Simulation summary

* reduced-density amorphous InGaZnO<sub>4</sub> (ρ = 5.24 g cm⁻³), In atom (bonded to 5 O; 3.88 Å from the defect) at an O vacancy holding one H (charge +1; as H on metal; the missing O was bonded to 1 In, 1 Ga and 1 Zn; nearest metals Zn at 1.9 Å, In at 2.2 Å, Zn at 2.7 Å, Ga at 2.9 Å and In at 3.2 Å): r²SCAN (remark: not checked against measurements; a learned potential made the glass; without the cell's charged background, about 0.2 eV higher per unit of positive charge; with the core hole its sign may differ) initial-state In 1s binding-energy shift (relative to its element's mean in the defect-free film) 0.33 eV, initial-state In 1s binding-energy shift (relative to the same atom without the defect) -0.04 eV